{"formula": "tetragonal calcium silver silicide CaAg₂Si₂", "sg": "I4/mmm", "xc": "r2SCAN meta-GGA", "calculated band gap [eV]": 0.00}
{"formula": "tetragonal TlInSe2", "sg": "I4/mcm", "xc": "DD-RSH-CAM with spin-orbit coupling", "calculated band gap [eV]": 1.01, "experimental value": "band gap = 1.22 eV (single crystal, 300 K, indirect)"}
{"formula": "rhombohedral potassium beryllium phosphide K₄BeP₂", "sg": "R-3m", "xc": "HSE06 hybrid DFT", "calculated band gap [eV]": 1.83}
{"formula": "MgBeGe2As4", "sg": "I-42m", "xc": "HSE06 hybrid DFT", "calculated band gap [eV]": 0.43}
{"formula": "Mg2GeSiN4", "sg": "Pmn21", "xc": "r²SCANh", "calculated band gap [eV]": 3.91}
{"formula": "triclinic AuSCl", "sg": "P-1", "xc": "HSE06+D3", "calculated band gap [eV]": 1.12}
{"formula": "monoclinic Rb₂Sb₃Te₆", "sg": "C2/m", "xc": "r²SCAN+rVV10", "calculated band gap [eV]": 0.00}
{"formula": "trigonal InGeO₃", "sg": "P-31m", "xc": "HSE06 hybrid DFT", "calculated band gap [eV]": 2.72}
{"formula": "orthorhombic yttrium zirconium oxide Y₂ZrO₅", "sg": "Pnma", "xc": "DD-RSH-CAM with spin-orbit coupling", "calculated band gap [eV]": 5.68}
{"formula": "Co3Sn7", "sg": "Im-3m", "xc": "r2SCAN meta-GGA", "calculated band gap [eV]": 0.00}
{"formula": "huntite-type TbGa₃(BO₃)₄", "xc": "HSE06 hybrid DFT", "remark": "4f levels left out", "calculated band gap [eV]": 6.74}
{"formula": "orthorhombic Zr₃O₃N₂", "sg": "Cmcm", "xc": "HSE06 hybrid DFT", "calculated band gap [eV]": 4.49}
{"formula": "orthorhombic TmCo₂Ga₃ intermetallic", "sg": "Cmcm", "xc": "r2SCAN meta-GGA", "remark": "4f levels left out", "calculated band gap [eV]": 0.00}
{"formula": "rhombohedral barium scandium oxide Ba₃Sc₄O₉", "sg": "R-3", "xc": "HSE06 hybrid DFT", "calculated band gap [eV]": 5.20}
{"formula": "rhombohedral praseodymium samarium sulfide PrSmS₃", "sg": "R-3", "xc": "HSE06 hybrid DFT", "remark": "4f levels left out", "calculated band gap [eV]": 3.36}
{"formula": "monoclinic Mg₂Ge₃O₈", "sg": "C2/m", "xc": "r²SCAN+rVV10", "calculated band gap [eV]": 4.18}
{"formula": "GaSiO3", "sg": "I41/a", "xc": "HSE06 hybrid DFT", "calculated band gap [eV]": 4.80}
{"formula": "layered alpha-LiAlO₂", "xc": "an optimally tuned hybrid", "calculated band gap [eV]": 10.21}
{"formula": "In4SnTe7", "sg": "Pmn21", "xc": "G0W0 with spin-orbit coupling", "calculated band gap [eV]": 1.69}
{"formula": "orthorhombic Ba(ClO₃)₂", "sg": "Fdd2", "xc": "r²SCANh", "calculated band gap [eV]": 6.91}
{"formula": "trigonal barium cadmium niobium oxide Ba₃CdNb₂O₉", "sg": "P-3c1", "xc": "HSE06 hybrid DFT", "calculated band gap [eV]": 4.51}
{"formula": "monoclinic GeSeS", "sg": "P2₁/c", "xc": "HSE06 hybrid DFT", "calculated band gap [eV]": 3.16}
{"formula": "tetragonal TbSF", "sg": "P4/nmm", "xc": "DD-r²SCANH", "remark": "4f levels left out", "calculated band gap [eV]": 2.75}
{"formula": "Cu2MgSiSe2S2", "sg": "C2", "xc": "r²SCANh", "calculated band gap [eV]": 2.53}